{"compound": "amorphous Al2O3 with 7.2 OH per nm²", "system": "MoCl5 adsorbed on a full inhibitor layer of benzenethiol (bound by PhSH + OH* → C6H5S* + H2O; 2.7 per nm²), 1.11 nm² cell, gas at 10 Pa", "method": "transition-state theory on optB88-vdW//r2SCAN+rVV10", "remark": "not checked against measurements; one patch of a glass that a learned potential made; the slab has a lower form; with estimated vibrations", "log10 θ_mol,eq (fractional, non-reactive) at 400 °C": -2.7}
{"compound": "O solute at the Σ7(321)[1̄11] STGB of fcc Rh", "system": "1 solute atom per 0.81 nm²", "method": "DFT-r2SCAN", "remark": "this method missed its lab check", "lowest segregation energy, referenced to an interstitial site in bulk Rh (negative values favour segregation) [eV]": -1.00}
{"compound": "otherwise clean silicon (001)-(2×1) surface", "system": "reaction Cl* + H* → HCl(g) (recombinative desorption) at neighbouring atoms of two dimers in one row (Ge-Cl and Ge-H), surface supercell of 2.36 nm²", "method": "r2SCAN+rVV10", "remark": "a state with two lone dangling bonds may have a lower, spin-polarized form", "ZPE correction to the reaction energy, with separated products as the final state [eV]": -0.07}
{"compound": "an intermediate of the gas-phase silylation Ir(acac)(cod) + SiH4 → Ir(SiH3)(cod) + Hacac", "system": "singlet, whose only reacting bonds are the old Ir-O and the new Ir-Si; Hacac: acetylacetone (enol), acac: acetylacetonate, cod: 1,5-cyclooctadiene", "method": "r2SCAN-D4//ωB97X-D3(BJ)", "remark": "not checked against measurements", "H_rel (298 K, separated reactants as zero) [kJ/mol]": -34.8}
{"compound": "gaseous Hf(OH)2⁻", "system": "doublet, anion of: dihydroxohafnium", "method": "ωB97X-D3(BJ)", "zero-point energy correction [eV]": 0.629, "highest harmonic frequency [1/cm]": 4054}
{"compound": "H₂ on a distorted clean cubic TaN(100) surface", "system": "adsorbed without dissociation, 0.65/nm²", "method": "rev-vdW-DF2", "remark": "the same calculation in r2SCAN+rVV10 missed its lab check; the thin slab distorts; the surface is metastable, as it has a lower form", "Ead (negative values indicate attraction to the surface) [eV]": -0.09}
{"compound": "electron-impact ion-pair formation from gas-phase GeH₂(C₂H₄) producing GeH₂⁻ and C₂H₄⁺", "method": "r2SCAN-D4//ωB97X-D3(BJ)", "remark": "not checked against measurements", "Eth (thermochemical, 0 K) [eV]": 9.88}
{"compound": "bare CoSi₂(111) slab whose topmost trilayer is Si–Co–Si", "system": "surface Si atom (bonded to 3 Co and 3 Si, and to O of the adsorbate; 0.1 Å below the adsorbate-free surface's top heavy atom) beside intact adsorbed SiMe3(OH), at a coverage of 0.91/nm²", "method": "PBEsol ΔSCF on r2SCAN+rVV10 geometries", "remark": "its lab check passed, but had no case like this", "binding energy Eb of the silicon 2p3/2 level with respect to the Fermi energy after calibration to one experimental line [eV]": 99.85, "Si 2p3/2 CLS relative to the substrate component [eV]": 0.27}
{"compound": "4H-SiC (P63mc) with In on 2.08% of the Si sites (1.0×10²¹ cm⁻³)", "system": "periodic array of neutral dopants, site beside 4 C (hexagonal), at the undoped r2SCAN lattice, site symmetry 3m, no spin-orbit coupling", "method": "TASK on r2SCAN geometries", "remark": "the same calculation in HSE06 missed its lab check; another form is close in energy, and other methods may prefer it", "optical effective mass of the undoped host at the same hole concentration in the rigid-band approximation [mₑ]": 1.02, "unscreened Drude plasma frequency of the pure host with equivalent rigid-band hole doping [eV]": 1.17}
{"compound": "amorphous InGaZnO_x (In/Ga/Zn molar ratio 5/1/3)", "system": "Zn atom (bonded to 4 O at 1.95 to 2.00 Å), quenched, defect-free, sample ID 1", "method": "HSE06 on r2SCAN geometries", "remark": "such values missed their lab check; a learned potential made the glass", "electric quadrupole interaction constant C_Q(⁶⁷Zn) [MHz]": 16.7}
{"compound": "TiAl₂", "space_group": "Cmmm, no. 65", "system": "aluminum vacancy (VAl), Wyckoff 4j Al site, lattice parameter a smaller than b", "method": "r2SCAN + dilute-defect thermodynamics", "remark": "not checked against measurements", "E_f,eff (low T, stoichiometric composition) [eV]": 2.36}
{"compound": "underdense amorphous InGaZnO₄ of density 5.24 g/cm³", "system": "Ga atom (bonded to 4 O; 3.77 Å from the defect) at an O vacancy holding one H (charge -1; as H on metal; the missing O was bonded to 1 In, 1 Ga and 1 Zn; nearest metals Zn at 1.6 Å, Ga at 2.1 Å, In at 2.7 Å, In at 3.6 Å and In at 3.7 Å)", "method": "DFT-r2SCAN", "remark": "such values missed their lab check; a learned potential made the glass; metals trap two of the electrons, and in HSE06 such forms are almost never as stable as charge +1; includes a lasting rearrangement of the glass", "C_Q(⁷¹Ga) [MHz]": -14.9, "EFG asymmetry parameter η": 0.82}
{"compound": "bare Mo(110) against SiOCH (modelled by methylated amorphous SiO₂ with 2.8 Si-CH₃ and 1.4 OH per nm²)", "system": "initial uptake of bis(ethylcyclopentadienyl)ruthenium after the inhibitor acetylacetone (enol) (100 Pa; a layer with a one-molecule gap in each cell wherever it stays), precursor supplied at 10 Pa", "method": "transition-state theory on r2SCAN+rVV10 (no better than guessing on published processes)", "remark": "this method missed its lab check on sticking probabilities; first steps on ideal surfaces, not a film's selectivity; one patch of a glass that a learned potential made; the slab may have a lower form; this approach missed its lab check on selectivity; uptake on Mo(110) may be too high; uptake on SiOCH may be too high", "log10 of the uptake selectivity for Mo(110) over SiOCH (ratio of rates) at 250 °C": 8.0, "log10 of the uptake selectivity for Mo(110) over SiOCH (ratio of rates) at 350 °C": 5.9}
{"compound": "SiH₂I₂ on O-terminated TiN(111), with 1 ML O in the next-layer N sites and 1/3 of the O atoms capped by H", "system": "adsorbed without dissociation, 1.08/nm²", "method": "rev-vdW-DF2", "remark": "not checked against measurements; an idealized termination", "Ead (negative values indicate attraction to the surface) [eV]": -0.55}
{"compound": "the gas-phase protolysis SiCl(CH3)3 + HCOOH → SiCl(CH3)2(OCHO) + CH4", "method": "ωB97X-D3(BJ)", "molar activation entropy from infinitely separated reactants along the singlet reaction path at 1 bar and 298 K [J/(mol K)]": -180.9, "ZPE(TS) − ΣZPE(isolated reactants) for the singlet path [kJ/mol]": -2.1}
{"compound": "gas-phase dissociative electron attachment e⁻ + GaMe3(C2H4) → GaMe2(C2H4)⁻ + CH3", "method": "PBE0-D3(BJ)//ωB97X-D3(BJ)", "remark": "not checked against measurements", "Eth (thermochemical, 0 K) [eV]": 1.59}
{"compound": "O-vacancy defect with H and F added, near the a-Al₂O₃/a-InGaZnO₄ heterointerface", "system": "in the amorphous Al₂O₃, 1.2 Å away from interface 1", "method": "DFT-r2SCAN", "remark": "one site in one model; this method missed its lab check", "O–H interatomic distance, q = +2 [angstrom]": 0.991, "oxygen–hydrogen harmonic stretching wavenumber, charge state +2 [1/cm]": 3226, "O-H stretching-mode wavenumber including anharmonicity, charge state +2 [1/cm]": 2927, "harmonic vibrational frequency of the O-D stretch, charge +2 [1/cm]": 2349, "anharmonic stretch wavenumber of the O-D bond, charge +2 [1/cm]": 2191}
{"compound": "Hf-site Si in an o-phase Hf₀.₅Zr₀.₅O₂ capacitor with W(001) top and bottom electrodes", "system": "1.0 Å from the electrode's outer plane at interface 1, at a site bonded to 6 O, 7.5×10¹³ per cm²", "method": "DFT-r2SCAN", "remark": "one site in one model; the defect moves or rebonds away from this site", "Bader electron transfer from the defect to the electrode": -2.00, "shortest interatomic distance from the Si atom to a bonded neighbor, W [angstrom]": 2.48, "net Bader charge of the Si atom [e]": -0.73}
{"compound": "amorphous InGaZnO_x (In/Ga/Zn molar ratio 1/4/1)", "system": "Zn atom (neighbours O at 1.92, 1.96, 2.03 and 2.28 Å; nearest metal Ga at 2.90 Å), quenched, defect-free, sample ID 1", "method": "LAK ΔSCF on r2SCAN geometries", "remark": "not checked against measurements; a learned potential made the glass", "Zn 2p core-level binding energy shift relative to the Zn average in the defect-free film [eV]": 0.45}
{"compound": "m-HfO₂", "system": "arsenic atom occupying a hafnium lattice site (AsHf), net magnetization 0 μB (q = -3), 1 μB (q = -4)", "method": "DD-r2SCAN", "remark": "one charge is never the lowest (negative U); the same atoms are lower as another defect; a lower electronic state was found; it has rearranged away from the named sites; from an extrapolated curve; such values missed their lab check", "reorganization energy in charge state -4, from the optimized geometry of charge state -3 [eV]": 3.76}
{"compound": "amorphous InGaZnO_x (In/Ga/Zn molar ratio 4/1/1)", "system": "O atom (of a hydroxyl; neighbours In at 2.19 Å (which has 6 O), In at 2.20 Å (6 O); H at 0.983 Å; 0.98 Å from the defect) at interstitial H (charge +1; as a hydroxyl; nearest metals In at 2.4 Å, In at 2.8 Å, In at 2.8 Å, In at 2.9 Å and Ga at 3.0 Å), spectrum broadened by 1 eV, photon energies calibrated using the experimental ZnO peak", "method": "r2SCAN with half a core hole", "remark": "not checked against measurements; a learned potential made the glass", "cross section at the 1st of 2 maxima in the O K-edge NEXAFS spectrum [Mb]": 0.70, "O K-edge XAS intensity at the top of peak 2 of 2 (as a cross section) [Mb]": 1.28}
{"compound": "Ti₃B₄", "space_group": "Immm, no. 71", "system": "(001) single crystal, transport along [100], fully diffuse surface scattering (p = 0)", "method": "r2SCAN + a Boltzmann size-effect model", "remark": "not checked against measurements; its bulk resistivity comes from a calculation that missed its lab check", "ρ(295 K) of a square wire, w = h = 5 nm [micro-ohm cm]": 19.5, "ρ(295 K) of a square wire, w = h = 10 nm [micro-ohm cm]": 14.0, "ρ(295 K) of a square wire, w = h = 20 nm [micro-ohm cm]": 11.0}
{"compound": "5-fold site of α-AlF₃(011̄2)", "system": "reaction Al* + 3 F* + 2 PMe3(g) → Al vacancy + AlF3(PMe3)2(g) at a top Al atom (originally bonded to 5 F), cell area 1.92 nm²", "method": "RPBE//r2SCAN+rVV10", "remark": "not checked against measurements", "net reaction energy per atom removed [eV]": 1.63}
{"compound": "oxygen interstitial close to the amorphous HfO₂/amorphous InGaZn₄O₇ interface", "system": "0.5 Å into the amorphous InGaZn4O7 from interface 1, bonded to 1 Ga + 1 Hf + 1 O at charge 0, bonded to 1 Ga + 1 Hf + 2 Zn at charge -2", "method": "TASK", "remark": "one site in one model; the same calculation in HSE06 missed its lab check", "effective correlation energy U for defect charge q = -1 [eV]": -0.07}